TASK run on an As vacancy near the interface of Al2O3 on cation-terminated In0.5Ga0.5As(001), 7.9 Å into the In0.5Ga0.5As from interface 1, the upper cation-terminated (001) face of In0.5Ga0.5As against Al2O3 (remark: one site in one model; one charge is only metastable; the defect moves or rebonds away from this site; the same calculation in HSE06 missed its lab check) finished: transition level above valence band of In0.5Ga0.5As (-1/-3) = 0.98 eV, transition level above valence band of In0.5Ga0.5As (-2/-3) = 0.90 eV